First-principles data

regular C-O bond near the interface of SiO$_2$ on 4H-SiC(1$\bar{1}$00), 0.4 Å into the amorphous SiO2 from interface 1, total charge 0, reaction: C-O + H2O → C-OH + H-O by HISS (remark: one path at one site in one model; may include a change elsewhere in the stack; more than one step, with one saddle converged; not checked against measurements) -> transition-state energy relative to the isolated neutral site and gas-phase H$_2$O 2.82 eV